Computed values

compound; space group; system; theory; calculated energy gap [eV]
SnSi3; P-6m2; +1% axial strain in the [0001] direction; M06-SX; 0.00